First-principles data

- monoclinic C8H8ClIO (P21/c): r2SCAN+rVV10 energy above the convex hull 186 meV/atom, energy of cohesion 4.68 eV atom⁻¹, mass density 2.19 g/cm^3, ΔEf with SOC -0.153 eV atom⁻¹
- triclinic Hf7SiO16 (P1): DFT (r2SCAN) energy above the convex hull 96 meV/atom, energy of cohesion 7.56 eV atom⁻¹, mass density 9.46 g/cm^3, ΔEf with SOC -3.614 eV atom⁻¹, binding energy per atom relative to free atoms (SOC included) 7.46 eV atom⁻¹